Relaxed structures from a DFT study of Co on C's site at the 90° Shockley partial in C (Fd-3m)

They can include metastable forms and reference structures, such as a clean host or a free molecule. Learned potentials proposed many of the starting structures, and made any amorphous part.

The defect in the dipole's cell (C575Co, net moment 1 μB), relaxed in r2SCAN:
576
Lattice="12.3639 -12.4029 0.0097 13.8274 12.4029 -0.0127 0 0 10.0687" pbc="T T T"
C 12.922 -10.568 0.021
C 14.334 -10.038 0.02
C 9.915 -8.513 0.015
C 14.275 -8.495 0.014
C 11.364 -7.988 0.014
C 15.698 -7.965 0.009
C 6.923 -6.454 0.01
C 11.34 -6.436 0.01
C 15.683 -6.442 0.006
C 8.397 -5.919 0.004
C 12.797 -5.925 0.009
C 12.817 -4.38 0.007
C 18.576 -3.951 0.004
C 14.281 -3.877 0.004
C 5.4 -3.847 0.005
C 9.897 -3.839 0.006
C 22.807 -2.398 0.01
C 9.959 -2.286 0.008
C 14.35 -2.333 0.002
C 20.024 -1.971 0.007
C 2.357 -1.814 0.02
C 11.477 -1.789 0.006
C 24.066 -0.277 0
C 2.193 -0.247 0.038
C 11.63 -0.244 0.017
C 22.593 0.216 -0.002
C 0.704 0.266 0.023
C 4.98 0.316 0.049
C 13.118 0.259 0.003
C 13.259 1.805 0.005
C 22.369 1.787 0.012
C 4.833 1.891 0.008
C 8.999 1.93 0.017
C 19.301 2.236 0.02
C 14.752 2.309 0.002
C 23.809 2.338 0.007
C 10.433 2.378 0.006
C 19.278 3.825 0.003
C 10.487 3.903 0.004
C 14.822 3.856 0.003
C 11.935 4.396 0.003
C 16.309 4.359 0.004
C 20.767 4.366 0.004
C 7.636 5.946 -0.005
C 11.954 5.929 0.004
C 16.321 5.919 0.003
C 9.076 6.441 0.009
C 13.4 6.441 0.002
C 17.79 6.443 0.004
C 9.067 7.955 0.017
C 13.379 7.984 0.002
C 17.767 8.009 0
C 10.49 8.476 0.003
C 14.818 8.506 0.002
C 14.752 10.053 0.003
C 11.841 10.554 -0.001
C 8.776 0.448 0.174
C 7.274 0.458 0.843
C 6.947 1.944 1.139
C 7.662 -3.811 1.235
C 7.673 -2.231 1.204
C 9.263 -1.738 1.25
C 18.095 -0.402 1.238
C 21.964 -0.37 1.242
C 15.301 0.235 1.239
C 8.328 2.475 1.248
C 5.481 4.456 1.23
C 10.749 -10.579 1.278
C 12.175 -10.048 1.278
C 12.108 -8.502 1.274
C 16.424 -8.472 1.262
C 9.161 -8.001 1.273
C 13.543 -7.982 1.272
C 9.137 -6.436 1.267
C 13.523 -6.442 1.268
C 17.839 -6.442 1.252
C 19.282 -5.956 1.262
C 6.182 -5.935 1.271
C 10.606 -5.917 1.269
C 14.966 -5.93 1.265
C 19.281 -4.454 1.27
C 10.62 -4.361 1.267
C 14.985 -4.399 1.263
C 6.17 -4.345 1.261
C 12.102 -3.858 1.267
C 16.434 -3.907 1.26
C 20.705 -3.94 1.299
C 16.491 -2.377 1.255
C 20.69 -2.417 1.316
C 3.127 -2.321 1.278
C 12.17 -2.313 1.267
C 17.941 -1.914 1.258
C 22.092 -1.893 1.275
C 4.588 -1.761 1.285
C 13.66 -1.81 1.261
C 13.8 -0.265 1.255
C 4.435 -0.2 1.346
C 9.517 -0.189 1.311
C 2.89 0.292 1.308
C 10.974 0.283 1.282
C 24.738 0.253 1.264
C 11.104 1.832 1.268
C 15.459 1.777 1.253
C 20.052 1.821 1.287
C 2.712 1.854 1.272
C 12.57 2.329 1.264
C 16.999 2.262 1.254
C 21.569 2.291 1.27
C 4.1 2.402 1.261
C 17.043 3.827 1.258
C 12.639 3.872 1.262
C 21.525 3.859 1.265
C 8.347 3.96 1.256
C 18.539 4.335 1.27
C 9.785 4.428 1.261
C 14.107 4.378 1.26
C 9.797 5.941 1.265
C 14.126 5.924 1.26
C 18.537 5.924 1.263
C 11.234 6.445 1.262
C 15.587 6.439 1.26
C 11.217 7.974 1.262
C 15.564 7.994 1.26
C 12.643 8.498 1.26
C 17.019 8.527 1.26
C 12.582 10.04 1.259
C 13.997 10.57 1.26
C 13.852 12.141 1.262
Co 20.035 0.017 1.572
C 7.371 -0.158 2.317
C 6.206 2.469 2.435
C 12.926 -10.567 2.537
C 14.336 -10.035 2.538
C 9.915 -8.514 2.533
C 14.276 -8.495 2.531
C 11.364 -7.989 2.532
C 15.699 -7.971 2.525
C 6.922 -6.457 2.531
C 11.341 -6.437 2.528
C 15.684 -6.446 2.523
C 8.395 -5.916 2.523
C 12.798 -5.925 2.527
C 17.12 -5.944 2.516
C 12.817 -4.381 2.525
C 17.13 -4.435 2.521
C 8.396 -4.335 2.513
C 18.568 -3.967 2.527
C 14.28 -3.877 2.522
C 5.432 -3.817 2.525
C 9.891 -3.833 2.526
C 18.573 -2.484 2.539
C 22.813 -2.395 2.532
C 9.943 -2.276 2.53
C 14.349 -2.335 2.518
C 5.389 -2.219 2.517
C 2.349 -1.816 2.532
C 11.47 -1.785 2.531
C 15.812 -1.844 2.513
C 7.02 -1.697 2.452
C 15.949 -0.294 2.5
C 24.068 -0.279 2.521
C 2.188 -0.246 2.543
C 11.623 -0.242 2.545
C 17.431 0.162 2.475
C 22.561 0.223 2.506
C 0.711 0.266 2.53
C 13.12 0.26 2.528
C 17.691 1.715 2.522
C 13.261 1.805 2.52
C 22.362 1.789 2.522
C 4.808 1.941 2.527
C 8.967 1.879 2.516
C 14.756 2.308 2.514
C 23.809 2.337 2.523
C 10.418 2.355 2.523
C 19.277 3.818 2.548
C 10.479 3.893 2.519
C 14.824 3.856 2.516
C 6.202 3.965 2.471
C 11.931 4.39 2.519
C 16.312 4.359 2.516
C 20.768 4.361 2.528
C 7.632 4.455 2.507
C 11.952 5.926 2.518
C 16.325 5.922 2.516
C 7.637 5.955 2.516
C 9.077 6.446 2.523
C 13.399 6.439 2.518
C 17.798 6.449 2.519
C 9.07 7.958 2.535
C 13.379 7.982 2.518
C 17.778 8.026 2.516
C 10.493 8.478 2.523
C 14.817 8.504 2.517
C 14.75 10.052 2.517
C 11.846 10.555 2.518
C 8.823 0.318 2.553
C 19.3 2.212 2.56
C 19.938 -1.927 2.662
C 5.029 0.444 2.7
C 19.543 -0.484 3.228
C 6.52 0.453 3.377
C 18.097 -0.467 3.676
C 6.85 1.932 3.67
C 10.75 -10.583 3.796
C 12.176 -10.05 3.796
C 12.108 -8.504 3.792
C 16.422 -8.467 3.789
C 9.163 -8.002 3.792
C 13.543 -7.983 3.79
C 9.138 -6.438 3.785
C 13.522 -6.443 3.786
C 17.842 -6.442 3.772
C 19.284 -5.952 3.784
C 6.179 -5.936 3.787
C 10.606 -5.919 3.786
C 14.964 -5.933 3.783
C 19.288 -4.45 3.793
C 10.62 -4.363 3.784
C 14.982 -4.404 3.782
C 6.169 -4.348 3.781
C 20.721 -3.956 3.813
C 12.103 -3.86 3.783
C 16.425 -3.915 3.78
C 7.657 -3.812 3.771
C 16.47 -2.395 3.782
C 3.118 -2.33 3.784
C 12.173 -2.315 3.783
C 7.665 -2.228 3.753
C 17.89 -1.954 3.779
C 22.089 -1.89 3.787
C 4.556 -1.762 3.781
C 13.661 -1.81 3.778
C 9.224 -1.739 3.809
C 13.8 -0.264 3.779
C 21.954 -0.317 3.773
C 4.286 -0.192 3.843
C 15.287 0.237 3.765
C 2.841 0.286 3.811
C 10.925 0.29 3.816
C 24.754 0.25 3.778
C 11.095 1.832 3.786
C 15.449 1.782 3.772
C 2.707 1.858 3.79
C 12.568 2.327 3.779
C 16.978 2.276 3.767
C 21.596 2.3 3.804
C 4.1 2.417 3.788
C 8.292 2.394 3.757
C 17.034 3.835 3.774
C 8.33 3.923 3.765
C 12.639 3.871 3.777
C 21.53 3.857 3.788
C 18.53 4.347 3.788
C 9.776 4.41 3.775
C 14.107 4.377 3.775
C 5.484 4.452 3.751
C 9.792 5.931 3.778
C 14.126 5.923 3.776
C 18.533 5.928 3.78
C 11.234 6.436 3.776
C 15.586 6.437 3.775
C 11.22 7.963 3.776
C 15.563 7.991 3.775
C 12.646 8.493 3.776
C 17.015 8.523 3.774
C 12.588 10.036 3.775
C 14.003 10.568 3.777
C 13.867 12.14 3.776
C 20.714 -2.45 3.851
C 9.37 -0.193 3.857
C 20.142 1.734 3.871
C 20.499 0.176 4.073
C 6.428 -0.178 4.832
C 14.277 -8.494 5.049
C 15.7 -7.964 5.044
C 6.92 -6.459 5.048
C 11.339 -6.439 5.046
C 15.686 -6.439 5.041
C 8.394 -5.923 5.04
C 12.796 -5.926 5.045
C 17.126 -5.935 5.034
C 12.815 -4.381 5.043
C 17.141 -4.417 5.038
C 8.399 -4.346 5.029
C 14.279 -3.877 5.04
C 18.589 -3.935 5.05
C 5.4 -3.847 5.039
C 9.895 -3.841 5.041
C 22.824 -2.421 5.041
C 5.34 -2.291 5.03
C 9.958 -2.286 5.042
C 14.345 -2.333 5.038
C 11.475 -1.789 5.04
C 15.811 -1.841 5.032
C 6.795 -1.723 4.964
C 15.974 -0.294 5.006
C 24.09 -0.287 5.031
C 11.629 -0.243 5.05
C 17.506 0.179 4.971
C 22.642 0.189 5.01
C 13.115 0.26 5.036
C 17.691 1.733 5.008
C 13.257 1.805 5.037
C 4.833 1.891 5.043
C 14.75 2.311 5.032
C 23.813 2.332 5.049
C 6.207 2.448 4.967
C 10.433 2.377 5.039
C 19.266 3.818 5.048
C 10.488 3.902 5.036
C 14.821 3.857 5.034
C 6.198 3.953 5
C 7.632 4.441 5.021
C 11.935 4.396 5.036
C 16.306 4.36 5.034
C 20.758 4.355 5.042
C 7.637 5.943 5.028
C 11.955 5.927 5.036
C 16.32 5.919 5.035
C 9.079 6.434 5.04
C 13.401 6.44 5.035
C 17.789 6.444 5.037
C 13.381 7.982 5.035
C 17.766 8.01 5.033
C 10.5 8.462 5.033
C 14.82 8.505 5.035
C 14.755 10.052 5.037
C 11.854 10.543 5.032
C 12.926 -10.568 5.057
C 14.336 -10.037 5.056
C 9.913 -8.52 5.052
C 11.363 -7.99 5.05
C 18.623 -2.409 5.06
C 2.358 -1.815 5.054
C 2.196 -0.247 5.074
C 0.712 0.265 5.061
C 4.979 0.316 5.083
C 22.376 1.765 5.054
C 8.999 1.929 5.051
C 19.258 2.235 5.064
C 9.074 7.942 5.052
C 20.075 -1.94 5.152
C 8.776 0.447 5.207
C 20.426 -0.453 5.488
C 7.274 0.458 5.877
C 7.673 -2.231 6.239
C 21.902 -0.449 6.159
C 6.947 1.943 6.173
C 10.752 -10.585 6.313
C 12.176 -10.051 6.313
C 12.108 -8.504 6.308
C 16.424 -8.473 6.296
C 9.149 -8.024 6.308
C 13.543 -7.983 6.306
C 9.128 -6.447 6.302
C 13.522 -6.441 6.302
C 17.839 -6.446 6.286
C 19.283 -5.964 6.295
C 6.179 -5.935 6.305
C 10.602 -5.924 6.304
C 14.967 -5.929 6.299
C 19.288 -4.468 6.304
C 10.616 -4.364 6.302
C 14.986 -4.396 6.297
C 6.168 -4.345 6.295
C 20.72 -3.981 6.338
C 12.099 -3.861 6.301
C 16.436 -3.901 6.294
C 7.661 -3.811 6.269
C 16.492 -2.364 6.29
C 3.127 -2.321 6.313
C 12.167 -2.314 6.302
C 22.116 -1.95 6.304
C 17.94 -1.892 6.294
C 4.587 -1.761 6.32
C 13.654 -1.81 6.296
C 9.263 -1.738 6.284
C 13.792 -0.264 6.29
C 18.073 -0.329 6.253
C 9.516 -0.189 6.346
C 15.283 0.238 6.274
C 24.74 0.246 6.297
C 2.891 0.292 6.344
C 10.974 0.283 6.317
C 11.104 1.833 6.302
C 15.448 1.782 6.287
C 2.712 1.854 6.307
C 21.54 2.219 6.309
C 12.57 2.329 6.298
C 16.977 2.274 6.287
C 4.1 2.401 6.296
C 8.328 2.474 6.282
C 17.033 3.834 6.293
C 21.494 3.821 6.298
C 12.639 3.872 6.296
C 8.348 3.958 6.29
C 18.529 4.343 6.305
C 9.787 4.424 6.294
C 14.106 4.378 6.294
C 5.481 4.454 6.264
C 9.801 5.933 6.298
C 14.126 5.924 6.295
C 18.532 5.926 6.297
C 11.237 6.439 6.296
C 15.587 6.439 6.294
C 11.223 7.965 6.297
C 15.564 7.993 6.295
C 12.647 8.492 6.295
C 17.019 8.527 6.295
C 12.588 10.033 6.293
C 14 10.567 6.295
C 13.854 12.138 6.299
C 20.717 -2.489 6.372
C 4.435 -0.2 6.381
C 19.896 1.7 6.36
C 19.525 0.152 6.473
C 7.371 -0.158 7.352
C 17.119 -5.946 7.549
C 8.395 -4.337 7.547
C 15.807 -1.84 7.545
C 7.02 -1.697 7.486
C 15.936 -0.289 7.534
C 24.037 -0.292 7.534
C 17.393 0.181 7.502
C 22.504 0.197 7.502
C 22.343 1.763 7.544
C 6.206 2.467 7.47
C 6.202 3.962 7.505
C 7.632 4.449 7.541
C 7.638 5.946 7.55
C 12.925 -10.568 7.572
C 14.336 -10.036 7.572
C 9.907 -8.525 7.564
C 14.276 -8.496 7.565
C 11.36 -7.994 7.564
C 15.699 -7.972 7.559
C 6.919 -6.46 7.562
C 11.338 -6.441 7.562
C 15.683 -6.447 7.556
C 8.391 -5.92 7.556
C 12.796 -5.927 7.56
C 12.815 -4.382 7.558
C 17.13 -4.438 7.551
C 18.568 -3.976 7.551
C 14.279 -3.877 7.555
C 5.431 -3.817 7.559
C 9.89 -3.834 7.56
C 18.582 -2.493 7.552
C 22.823 -2.408 7.566
C 9.942 -2.276 7.565
C 14.346 -2.334 7.552
C 5.388 -2.219 7.551
C 19.969 -1.967 7.636
C 2.349 -1.817 7.568
C 11.469 -1.785 7.566
C 2.187 -0.247 7.579
C 11.622 -0.242 7.58
C 0.707 0.264 7.566
C 8.823 0.318 7.588
C 13.118 0.261 7.564
C 17.658 1.735 7.567
C 13.26 1.806 7.557
C 4.808 1.94 7.561
C 8.968 1.878 7.551
C 19.249 2.241 7.604
C 14.753 2.31 7.553
C 23.801 2.324 7.55
C 10.418 2.354 7.558
C 19.262 3.82 7.578
C 10.479 3.892 7.555
C 14.822 3.857 7.553
C 11.932 4.389 7.555
C 16.308 4.361 7.553
C 20.757 4.352 7.558
C 11.952 5.925 7.555
C 16.323 5.924 7.553
C 9.082 6.429 7.559
C 13.399 6.438 7.554
C 17.796 6.451 7.554
C 9.078 7.929 7.569
C 13.379 7.981 7.554
C 17.777 8.027 7.551
C 10.498 8.465 7.56
C 14.817 8.503 7.553
C 14.749 10.05 7.553
C 11.848 10.546 7.55
C 5.029 0.444 7.734
C 19.641 -0.476 7.863
C 6.52 0.452 8.412
C 18.129 -0.466 8.629
C 6.85 1.931 8.705
C 10.74 -10.585 8.824
C 12.171 -10.053 8.827
C 12.105 -8.505 8.824
C 16.421 -8.468 8.823
C 9.16 -8.004 8.822
C 13.541 -7.985 8.823
C 9.137 -6.439 8.817
C 13.521 -6.444 8.819
C 17.84 -6.447 8.805
C 19.282 -5.959 8.815
C 6.179 -5.935 8.82
C 10.605 -5.92 8.819
C 14.964 -5.933 8.816
C 19.284 -4.462 8.818
C 10.62 -4.363 8.817
C 14.982 -4.403 8.813
C 6.169 -4.348 8.814
C 20.721 -3.976 8.83
C 12.103 -3.86 8.817
C 16.426 -3.914 8.808
C 7.657 -3.812 8.805
C 20.705 -2.485 8.836
C 16.476 -2.389 8.802
C 3.117 -2.33 8.819
C 12.173 -2.315 8.818
C 7.665 -2.228 8.787
C 17.907 -1.95 8.782
C 22.079 -1.896 8.815
C 4.555 -1.762 8.816
C 13.661 -1.81 8.813
C 9.224 -1.739 8.844
C 13.801 -0.264 8.816
C 21.935 -0.325 8.796
C 15.289 0.238 8.803
C 2.84 0.286 8.845
C 24.723 0.25 8.805
C 11.095 1.833 8.822
C 15.449 1.783 8.815
C 2.707 1.857 8.824
C 12.568 2.327 8.815
C 16.975 2.277 8.817
C 21.587 2.298 8.82
C 4.099 2.416 8.822
C 8.292 2.393 8.793
C 17.033 3.837 8.816
C 8.33 3.922 8.8
C 12.638 3.871 8.814
C 21.527 3.855 8.814
C 5.483 4.45 8.785
C 9.776 4.408 8.813
C 14.106 4.377 8.812
C 18.528 4.354 8.822
C 9.793 5.928 8.817
C 14.126 5.923 8.812
C 18.532 5.93 8.814
C 11.233 6.436 8.815
C 15.586 6.437 8.812
C 11.219 7.965 8.816
C 15.563 7.991 8.811
C 12.644 8.494 8.813
C 17.014 8.523 8.81
C 12.585 10.039 8.812
C 14 10.569 8.812
C 13.853 12.138 8.807
C 4.286 -0.193 8.878
C 9.37 -0.193 8.892
C 20.462 0.176 8.871
C 10.925 0.29 8.852
C 20.125 1.734 8.852
C 6.428 -0.178 9.866
C 6.795 -1.723 9.998
C 15.993 -0.298 10.035
C 17.562 0.169 10.01
C 6.207 2.449 10.002
C 6.197 3.954 10.034
C 17.122 -5.939 10.066
C 17.133 -4.427 10.069
C 8.401 -4.344 10.062
C 18.591 -2.446 10.066
C 5.341 -2.292 10.064
C 15.822 -1.842 10.061
C 20.1 -0.517 10.066
C 17.723 1.721 10.055
C 7.631 4.443 10.056
